DFT results

NiCoCl₆ in R3̄m, no. 166 by LDA (remark: doubtful: it includes the strain energy of another functional's geometry) => energy relative to the ordered P3̄1m structure 1.054 meV/atom
TiVS2 in P-3m1 by r2SCAN-L (remark: doubtful: it includes the strain energy of another functional's geometry) => energy relative to the ordered P3̄1m structure 0.426 meV/atom